Relaxed structures from a DFT study of N on O's site in a stack of monoclinic HfO2(010) between TiN(001) electrodes with 7.5 more O per nm²

They can include metastable forms and reference structures, such as a clean host or a free molecule. Learned potentials proposed many of the starting structures, and made any amorphous part.

A periodic cell (Hf56N61O127Ti60), relaxed in r2SCAN:
304
Lattice="10.59 0 0 3.6134 10.0883 0 0.1705 -0.6816 30.7804" pbc="T T T"
Ti 1.582 4.241 0.012
Ti 3.89 5.968 0.033
Ti 12.758 8.482 0.037
Ti 3.299 1.727 0.158
N 10.099 4.838 0.215
N 5.958 5.487 0.239
N 8.287 7.234 0.157
N 9.593 0.366 0.338
N 1.227 2.169 0.32
N 7.576 3.091 0.334
N 3.593 3.854 0.298
N 12.441 6.372 0.266
N 4.269 7.975 0.34
N 10.714 8.885 0.257
N 6.583 9.701 0.348
N 5.308 1.434 0.354
Ti 10.029 4.718 2.128
Ti 8.325 7.222 2.098
Ti 7.698 3.013 2.231
Ti 9.459 0.49 2.288
N 7.398 0.91 2.256
Ti 5.35 1.333 2.332
Ti 1.181 2.174 2.306
N 12.099 4.277 2.278
N 8.024 5.14 2.294
Ti 5.984 5.535 2.279
N 3.907 5.946 2.309
Ti 12.415 6.377 2.311
N 12.75 8.464 2.323
Ti 10.666 8.9 2.254
Ti 6.604 9.68 2.319
N 0.933 0.047 2.368
N 3.27 1.744 2.351
N 9.745 2.609 2.39
N 5.642 3.445 2.388
Ti 3.619 3.86 2.364
N 10.356 6.8 2.381
N 6.302 7.61 2.386
Ti 4.248 8.035 2.364
N 8.643 9.297 2.363
Ti 12.079 4.291 4.435
Ti 0.908 0.067 4.482
N 9.444 0.488 4.459
Ti 7.391 0.907 4.469
N 5.339 1.325 4.482
Ti 3.285 1.745 4.457
N 1.213 2.175 4.456
Ti 9.735 2.622 4.458
N 7.704 3.02 4.484
Ti 5.671 3.437 4.488
N 3.582 3.853 4.465
N 10.06 4.698 4.451
Ti 8.04 5.109 4.483
N 5.978 5.526 4.471
Ti 3.903 5.95 4.467
N 12.418 6.376 4.469
Ti 10.356 6.792 4.456
N 8.336 7.203 4.486
Ti 6.317 7.612 4.502
N 4.225 8.048 4.475
Ti 12.725 8.463 4.452
N 10.692 8.881 4.457
Ti 8.662 9.278 4.482
N 6.594 9.726 4.484
N 8.652 9.292 6.55
N 0.923 0.068 6.587
Ti 9.432 0.479 6.613
N 3.261 1.766 6.573
Ti 1.204 2.22 6.625
N 9.752 2.604 6.577
N 5.647 3.438 6.616
Ti 3.557 3.868 6.579
N 12.095 4.291 6.551
N 8.041 5.102 6.558
Ti 5.981 5.525 6.632
N 3.899 5.955 6.627
N 10.372 6.761 6.644
Ti 4.188 8.038 6.576
N 12.754 8.455 6.551
Ti 6.626 9.726 6.636
N 7.385 0.903 6.683
Ti 5.324 1.324 6.654
Ti 7.731 3.002 6.689
Ti 12.413 6.366 6.666
N 6.299 7.623 6.658
Ti 10.698 8.888 6.713
Ti 10.073 4.679 6.847
Ti 8.367 7.182 6.818
N 9.473 0.373 8.583
N 5.192 1.448 8.603
N 1.226 2.198 8.591
N 3.538 3.928 8.6
N 4.216 8.044 8.639
N 10.817 8.81 8.608
N 6.58 9.728 8.619
N 7.68 3.019 8.684
N 5.953 5.53 8.672
N 12.439 6.412 8.702
N 8.297 7.062 8.726
Ti 0.894 0.083 8.784
N 10.115 4.667 8.785
Ti 5.637 3.422 8.908
Ti 3.921 5.936 8.921
Ti 6.224 7.662 8.941
Ti 7.481 0.845 9.036
Ti 3.154 1.953 9.172
Ti 10.367 6.882 9.309
Ti 12.796 8.387 9.274
Ti 9.694 2.628 9.519
Ti 12.146 4.182 9.497
Ti 7.99 5.094 9.615
Ti 8.328 9.829 9.71
O 6.429 0.338 10.486
O 1.042 0.378 10.516
O 8.634 1.313 10.594
O 2.728 3.042 10.677
O 5.561 3.314 10.678
O 3.736 0.834 10.779
O 10.899 3.098 10.824
O 3.95 5.877 10.818
O 11.31 7.817 10.808
O 6.049 7.942 10.809
O 9.334 6.176 10.865
O 8.624 3.742 10.975
O 11.98 5.307 11.018
O 13.631 8.423 10.997
O 6.904 5.535 11.076
O 8.544 8.592 11.104
Hf 10.276 4.726 12.007
Hf 5.161 4.769 12.024
Hf 4.809 9.117 11.955
Hf 10.26 9.149 12.071
Hf 12.864 6.843 12.181
Hf 7.588 7.066 12.233
Hf 3 1.947 12.389
Hf 8.324 2.098 12.408
O 1.493 0.766 13.035
O 6.811 0.849 13.032
O 4.446 3.249 13.279
O 11.375 5.879 13.329
O 6.109 5.971 13.331
O 9.745 3.292 13.425
O 3.486 5.641 13.416
O 8.747 5.724 13.449
O 3.688 8.151 13.394
O 11.668 8.345 13.39
O 6.354 8.43 13.386
O 1.841 3.222 13.519
O 7.085 3.335 13.482
O 9.022 8.271 13.493
O 9.426 0.812 13.568
O 4.124 0.8 13.671
Hf 11.029 1.927 14.431
Hf 5.719 1.955 14.429
Hf 4.92 6.999 14.576
Hf 10.232 6.965 14.577
Hf 3.068 4.185 14.902
Hf 8.362 4.214 14.931
Hf 7.592 9.269 14.919
Hf 12.873 9.283 14.913
O 0.45 0.188 15.513
O 5.653 0.255 15.587
O 4.725 5.289 15.661
O 10.002 5.299 15.704
O 1.652 2.816 15.999
O 4.299 2.818 15.955
O 9.61 2.834 15.984
O 6.944 2.86 15.976
O 11.456 7.82 15.969
O 3.502 7.86 16.04
O 6.155 7.904 15.963
O 8.789 7.874 16.042
N 8.34 0.238 16.331
O 12.703 5.31 16.279
O 7.394 5.353 16.286
O 3.034 0.245 16.374
Hf 10.274 9.319 17.029
Hf 5.745 4.226 17.065
Hf 11.028 4.199 17.068
Hf 4.908 9.278 17.062
Hf 8.338 1.904 17.458
Hf 3.04 1.961 17.486
Hf 7.527 7.023 17.51
Hf 12.799 7.003 17.497
O 1.299 0.914 18.151
O 6.594 0.912 18.189
O 5.808 5.95 18.197
O 11.113 5.92 18.21
O 4.461 3.346 18.509
O 9.777 3.345 18.538
O 1.829 3.348 18.619
O 7.093 3.377 18.625
O 3.646 8.394 18.556
O 6.293 8.405 18.6
O 8.941 8.389 18.569
O 11.595 8.372 18.627
O 3.163 5.93 18.941
O 8.458 5.925 18.936
O 3.948 0.916 18.991
O 9.247 0.912 19.021
Hf 5.693 1.971 19.644
Hf 10.981 1.955 19.648
Hf 4.87 7.007 19.64
Hf 10.166 7.007 19.638
Hf 3.102 4.222 20.075
Hf 8.397 4.207 20.064
Hf 7.586 9.265 20.068
Hf 12.867 9.262 20.084
O 0.405 0.224 20.759
O 5.688 0.243 20.771
O 4.814 5.297 20.792
O 10.104 5.294 20.797
O 1.673 2.826 21.133
O 6.967 2.824 21.141
O 6.151 7.865 21.113
O 11.439 7.863 21.138
O 4.318 2.84 21.183
O 9.615 2.824 21.183
O 3.506 7.879 21.227
O 8.8 7.883 21.212
O 7.455 5.287 21.524
O 12.756 5.287 21.53
O 3.042 0.22 21.57
O 8.335 0.219 21.58
Hf 5.76 4.227 22.219
Hf 11.046 4.217 22.211
Hf 4.935 9.257 22.238
Hf 10.22 9.265 22.241
Hf 3.056 1.941 22.651
Hf 8.346 1.941 22.664
Hf 7.537 7.011 22.655
Hf 12.827 7.002 22.67
O 1.331 0.879 23.374
O 6.623 0.881 23.401
O 5.881 5.888 23.471
O 11.183 5.872 23.455
O 4.489 3.348 23.689
O 9.777 3.346 23.677
O 6.331 8.392 23.73
O 8.973 8.4 23.745
O 1.825 3.314 23.766
O 7.112 3.318 23.771
O 3.679 8.4 23.782
O 11.619 8.379 23.764
O 8.572 5.921 24.023
O 3.262 5.926 24.059
O 3.978 0.917 24.156
O 9.258 0.893 24.152
Hf 5.679 1.963 24.848
Hf 10.972 1.952 24.818
Hf 4.915 7.029 24.832
Hf 10.213 7.004 24.808
Hf 3.057 4.221 25.151
Hf 8.332 4.255 25.153
Hf 7.546 9.287 25.287
Hf 12.858 9.262 25.306
O 5.561 0.313 26.114
O 10.836 0.329 26.051
O 9.538 2.951 26.23
O 6.148 7.991 26.209
O 1.62 2.788 26.34
O 6.891 2.87 26.338
O 4.3 3.016 26.285
O 9.821 5.492 26.272
O 4.494 5.555 26.301
O 8.829 7.933 26.301
O 11.5 7.875 26.255
O 12.464 5.244 26.397
O 7.197 5.337 26.401
O 3.548 7.966 26.453
O 8.15 0.28 26.696
O 2.887 0.368 26.667
Hf 10.256 9.114 27.325
Hf 4.994 9.273 27.339
Hf 10.979 4.154 27.505
Hf 5.703 4.398 27.57
Hf 8.306 2.069 27.666
Hf 2.812 6.453 27.711
Hf 8.295 6.498 27.728
Hf 3.167 2.104 27.776
O 10.024 2.625 28.617
O 11.662 5.689 28.648
O 4.927 2.805 28.712
O 6.591 5.916 28.707
O 9.947 7.481 28.746
O 0.625 0.295 28.939
O 1.928 3.282 28.912
O 7.252 3.401 28.918
O 9.234 5.041 28.857
O 4.035 5.347 28.901
O 7.67 8.124 28.9
O 13.002 7.912 29.044
O 5.249 8.176 29.044
O 6.316 -0.172 29.12
O 3.309 0.749 29.198
O 8.524 0.793 29.24
Ti 10.242 1.387 30.018
Ti 10.578 6.124 30.123
Ti 6.424 7.05 30.239
Ti 8.878 8.596 30.209
Ti 8.198 4.339 30.422
Ti 5.769 2.832 30.452
Ti 4.821 9.268 30.55
Ti 7.47 0.291 30.694

A periodic cell (Hf56N61O127Ti60, net moment 0.6 μB), relaxed in HSE06:
304
Lattice="10.59 0 0 3.6134 10.0883 0 0.1705 -0.6816 30.7804" pbc="T T T"
Ti 1.635 4.281 0.039
Ti 3.904 5.927 0.062
Ti 12.733 8.434 0.072
Ti 3.288 1.727 0.177
N 10.105 4.868 0.241
N 8.278 7.277 0.184
N 1.23 2.136 0.348
N 3.588 3.846 0.324
N 5.989 5.494 0.256
N 12.447 6.369 0.275
N 10.732 8.809 0.287
N 9.579 0.36 0.361
N 5.303 1.41 0.376
N 7.587 3.071 0.354
N 4.282 7.976 0.371
N 6.545 9.708 0.377
Ti 10.006 4.739 2.087
Ti 8.328 7.229 2.103
Ti 9.477 0.449 2.272
N 7.398 0.889 2.253
Ti 5.359 1.292 2.298
Ti 1.144 2.203 2.31
Ti 7.675 2.984 2.333
N 12.095 4.261 2.282
N 8.028 5.147 2.301
Ti 5.991 5.563 2.284
N 3.926 5.925 2.306
N 12.761 8.463 2.339
Ti 10.655 8.909 2.262
N 0.917 0.056 2.383
N 3.275 1.756 2.363
N 9.766 2.59 2.398
N 5.636 3.44 2.381
Ti 3.68 3.829 2.398
Ti 12.435 6.356 2.373
N 10.35 6.785 2.407
N 6.304 7.598 2.395
Ti 4.254 8.014 2.361
N 8.652 9.295 2.367
Ti 6.596 9.686 2.374
N 1.228 2.153 4.449
Ti 12.065 4.33 4.422
Ti 0.941 0.015 4.483
N 9.434 0.48 4.462
Ti 7.396 0.945 4.471
N 5.348 1.315 4.478
Ti 3.296 1.675 4.457
Ti 9.712 2.65 4.453
N 7.717 3.022 4.471
Ti 5.705 3.387 4.481
N 3.578 3.854 4.455
N 10.062 4.689 4.451
Ti 8.048 5.071 4.478
N 5.987 5.507 4.471
Ti 3.899 5.987 4.466
N 12.414 6.371 4.477
Ti 10.366 6.753 4.454
N 8.334 7.204 4.48
Ti 6.345 7.659 4.5
N 4.231 8.042 4.471
Ti 12.713 8.401 4.451
N 10.705 8.86 4.454
Ti 8.638 9.287 4.489
N 6.599 9.716 4.482
N 3.265 1.769 6.549
N 9.776 2.587 6.547
N 12.094 4.272 6.529
N 8.046 5.107 6.532
N 12.771 8.458 6.537
N 8.667 9.282 6.545
N 0.916 0.069 6.579
Ti 9.466 0.47 6.608
Ti 1.2 2.255 6.611
Ti 7.707 2.976 6.601
N 5.641 3.434 6.599
Ti 3.597 3.845 6.559
Ti 5.977 5.535 6.63
N 3.913 5.944 6.622
Ti 12.422 6.334 6.587
N 10.37 6.746 6.63
N 6.304 7.603 6.645
Ti 4.177 8.019 6.552
Ti 6.624 9.725 6.579
N 7.389 0.878 6.678
Ti 5.322 1.31 6.692
Ti 10.702 8.902 6.691
Ti 8.388 7.159 6.838
Ti 10.064 4.663 6.858
N 9.481 0.399 8.558
N 5.172 1.467 8.576
N 1.26 2.196 8.558
N 3.526 3.921 8.561
N 5.969 5.504 8.631
N 4.228 8.044 8.617
N 10.861 8.779 8.568
N 6.593 9.722 8.6
N 7.679 2.998 8.657
N 12.43 6.371 8.696
N 8.297 7.022 8.697
Ti 0.915 0.048 8.758
N 10.126 4.637 8.759
Ti 5.693 3.426 8.877
Ti 3.898 5.965 8.884
Ti 6.195 7.668 8.93
Ti 7.524 0.819 8.996
Ti 3.13 2.005 9.141
Ti 12.847 8.38 9.227
Ti 10.457 6.912 9.268
Ti 9.675 2.635 9.522
Ti 12.136 4.231 9.476
Ti 8.007 5.144 9.605
Ti 8.286 9.861 9.717
O 6.437 0.303 10.411
O 1.04 0.369 10.476
O 8.63 1.324 10.573
O 2.706 3.055 10.64
O 5.566 3.341 10.632
O 3.732 0.873 10.753
O 10.886 3.113 10.785
O 3.937 5.875 10.777
O 9.34 6.179 10.812
O 11.303 7.817 10.803
O 6.038 7.949 10.791
O 8.624 3.75 10.95
O 11.97 5.306 11
O 6.912 5.554 11.038
O 13.635 8.418 10.97
O 8.524 8.61 11.075
Hf 4.794 9.127 11.931
Hf 10.258 4.742 11.981
Hf 5.149 4.788 11.98
Hf 10.252 9.157 12.035
Hf 12.852 6.863 12.162
Hf 7.578 7.087 12.214
Hf 2.985 1.971 12.372
Hf 8.32 2.109 12.389
O 1.475 0.787 13.002
O 6.791 0.867 12.981
O 4.446 3.266 13.244
O 11.358 5.901 13.297
O 6.09 5.992 13.286
O 9.743 3.303 13.406
O 3.479 5.656 13.398
O 8.74 5.738 13.431
O 3.675 8.162 13.378
O 6.345 8.442 13.371
O 11.654 8.364 13.378
O 1.844 3.225 13.522
O 7.093 3.331 13.483
O 9.01 8.278 13.465
O 9.41 0.832 13.571
O 4.104 0.827 13.664
Hf 11.021 1.935 14.425
Hf 5.714 1.964 14.412
Hf 4.913 7.008 14.556
Hf 10.222 6.978 14.561
Hf 3.071 4.201 14.891
Hf 8.364 4.222 14.921
Hf 7.586 9.285 14.903
Hf 12.866 9.294 14.904
O 0.446 0.196 15.502
O 5.654 0.261 15.561
O 4.727 5.298 15.642
O 10.002 5.308 15.687
O 4.298 2.834 15.942
O 6.15 7.917 15.949
O 1.65 2.831 15.996
O 9.608 2.85 15.977
O 6.941 2.873 15.97
O 11.451 7.831 15.957
O 3.499 7.874 16.03
O 8.783 7.892 16.028
N 8.337 0.244 16.331
O 12.702 5.317 16.275
O 7.392 5.359 16.28
O 3.03 0.251 16.37
Hf 10.272 9.331 17.022
Hf 5.744 4.235 17.06
Hf 11.028 4.212 17.064
Hf 4.907 9.288 17.057
Hf 8.333 1.911 17.455
Hf 3.035 1.968 17.48
Hf 7.522 7.029 17.502
Hf 12.794 7.012 17.49
O 1.301 0.921 18.149
O 6.592 0.922 18.183
O 11.113 5.929 18.205
O 5.807 5.958 18.191
O 4.458 3.347 18.504
O 9.776 3.347 18.535
O 1.825 3.349 18.62
O 7.09 3.378 18.624
O 3.643 8.395 18.553
O 6.29 8.405 18.596
O 8.936 8.389 18.566
O 11.591 8.374 18.625
O 3.161 5.939 18.94
O 8.457 5.933 18.934
O 3.948 0.923 18.99
O 9.248 0.92 19.021
Hf 5.687 1.975 19.646
Hf 4.865 7.009 19.64
Hf 10.16 7.01 19.639
Hf 10.976 1.959 19.651
Hf 3.099 4.231 20.075
Hf 8.395 4.216 20.064
Hf 7.583 9.273 20.067
Hf 12.865 9.271 20.084
O 0.396 0.229 20.763
O 5.68 0.247 20.773
O 4.808 5.3 20.793
O 10.098 5.298 20.798
O 1.668 2.837 21.139
O 6.963 2.835 21.144
O 6.146 7.877 21.114
O 11.434 7.875 21.14
O 9.611 2.838 21.19
O 4.314 2.852 21.186
O 3.5 7.891 21.233
O 8.794 7.895 21.218
O 7.447 5.291 21.53
O 12.747 5.291 21.536
O 3.033 0.226 21.573
O 8.326 0.224 21.584
Hf 5.757 4.231 22.227
Hf 11.041 4.223 22.221
Hf 4.933 9.263 22.245
Hf 10.217 9.272 22.248
Hf 3.051 1.943 22.659
Hf 8.341 1.944 22.673
Hf 7.53 7.012 22.662
Hf 12.819 7.003 22.676
O 1.331 0.884 23.383
O 6.622 0.888 23.408
O 5.874 5.894 23.475
O 11.175 5.88 23.461
O 4.485 3.345 23.699
O 9.775 3.341 23.692
O 6.325 8.389 23.736
O 1.822 3.313 23.78
O 7.11 3.321 23.782
O 3.673 8.396 23.794
O 8.968 8.397 23.755
O 11.613 8.377 23.769
O 8.561 5.925 24.043
O 3.252 5.928 24.077
O 3.974 0.92 24.171
O 9.257 0.897 24.169
Hf 10.972 1.95 24.834
Hf 4.905 7.027 24.843
Hf 10.201 7.008 24.822
Hf 5.676 1.965 24.862
Hf 3.057 4.223 25.169
Hf 8.333 4.256 25.173
Hf 7.542 9.29 25.301
Hf 12.854 9.264 25.319
O 5.558 0.311 26.125
O 10.838 0.319 26.065
O 6.132 8.001 26.21
O 6.902 2.865 26.346
O 4.305 3.019 26.302
O 9.549 2.959 26.256
O 9.821 5.493 26.292
O 4.498 5.551 26.317
O 8.821 7.934 26.326
O 11.48 7.896 26.255
O 1.625 2.79 26.354
O 12.476 5.237 26.437
O 7.209 5.327 26.442
O 3.537 7.96 26.483
O 8.148 0.28 26.72
O 2.886 0.36 26.702
Hf 10.252 9.12 27.346
Hf 4.992 9.263 27.36
Hf 10.988 4.149 27.532
Hf 5.709 4.396 27.601
Hf 8.319 2.07 27.684
Hf 3.174 2.108 27.799
Hf 2.828 6.437 27.753
Hf 8.317 6.486 27.761
O 10.04 2.617 28.647
O 4.927 2.808 28.733
O 11.656 5.689 28.678
O 6.607 5.928 28.74
O 9.952 7.479 28.77
O 1.935 3.284 28.935
O 7.261 3.392 28.922
O 9.233 5.038 28.909
O 4.063 5.34 28.925
O 0.637 0.273 28.974
O 7.698 8.122 28.951
O 13.027 7.885 29.095
O 5.285 8.184 29.085
O 6.364 -0.185 29.163
O 3.325 0.766 29.23
O 8.555 0.802 29.262
Ti 10.279 1.372 30.017
Ti 10.569 6.084 30.141
Ti 8.926 8.58 30.215
Ti 6.454 7.034 30.261
Ti 5.733 2.808 30.485
Ti 8.122 4.269 30.463
Ti 4.841 9.233 30.589
Ti 7.499 0.38 30.726
